DFT results

DFT (r2SCAN) gives Sc2FeSi2 in P4/mbm a formation energy per atom of -0.6 eV atom⁻¹.
r2SCAN+rVV10 gives LiCdSI in R3m a formation energy per atom of -1.0 eV atom⁻¹.
DFT (r2SCAN) gives Pd2SnP in Pnma, no. 62 a formation energy per atom of -0.4 eV atom⁻¹.
DFT (r2SCAN) predicts that PbPdF5 in C2/c, no. 15 has a formation energy per atom of -1.9 eV atom⁻¹.
DFT (r2SCAN) gives SrLaNi2Ge4 in Amm2, no. 38 a formation energy per atom of -0.7 eV atom⁻¹.
r2SCAN+rVV10 gives Rb3HS in P-1 a formation energy per atom of -0.8 eV atom⁻¹.
r2SCAN+rVV10 gives K2DyBiS4 in P2/m, no. 10 a formation energy per atom of -1.6 eV atom⁻¹.
DFT (r2SCAN) gives Au8ZnGe2 in C2/m, no. 12 a formation energy per atom of 0.0 eV atom⁻¹.
DFT (r2SCAN) predicts that Cs2RbHfOF5 in I4mm has a formation energy per atom of -3.4 eV atom⁻¹.
DFT (r2SCAN) predicts that Ba3Ga8 in Immm has a formation energy per atom of -0.5 eV atom⁻¹.
DFT (r2SCAN) predicts that Hf6PdSb2 in P-62m, no. 189 has a formation energy per atom of -0.6 eV atom⁻¹.
DFT (r2SCAN) predicts that Cr5SnSe8 in Cm, no. 8 has a formation energy per atom of -0.7 eV atom⁻¹.
r2SCAN+rVV10 gives Cs4HI2Br in P2/m, no. 10 a formation energy per atom of -1.4 eV atom⁻¹.
DFT (r2SCAN) gives ScCr2Pd9 in P4/mmm, no. 123 a formation energy per atom of -0.4 eV atom⁻¹.
DFT (r2SCAN) gives Ni2B in Pnma, no. 62 a formation energy per atom of -0.3 eV atom⁻¹. As measured, Ni2B (tetragonal, I4/mcm) has a formation enthalpy of -63.8 kJ/mol (298 K).
r2SCAN+U gives LiNpF4 in C2/c, no. 15 a formation energy per atom of -3.8 eV atom⁻¹.
DFT (r2SCAN) gives EuGdH4 in P4/mmm a formation energy per atom of -0.7 eV atom⁻¹.
DFT (r2SCAN) gives TaAl3 in Pmmn a formation energy per atom of -0.3 eV atom⁻¹. Experimentally, TaAl3 (I4/mmm) has a formation enthalpy of -26.1 kcal/mol (298 K).
DFT (r2SCAN) gives NaYb2TaO6 in Pmn21, no. 31 a formation energy per atom of -3.1 eV atom⁻¹.
r2SCAN+rVV10 predicts that Ca5Ge2As2 in Cmce, no. 64 has a formation energy per atom of -1.1 eV atom⁻¹.
DFT (r2SCAN) gives MgGa2S4 in I-42m, no. 121 a formation energy per atom of -1.1 eV atom⁻¹.
r2SCAN+rVV10 gives RbPu2Br7 in Cmmm a formation energy per atom of -1.9 eV atom⁻¹.
r2SCAN+rVV10 gives C23H28N2O5 in C2, no. 5 a formation energy per atom of -0.2 eV atom⁻¹.
DFT (r2SCAN) predicts that Ac2N2Se in C2/c, no. 15 has a formation energy per atom of -1.6 eV atom⁻¹.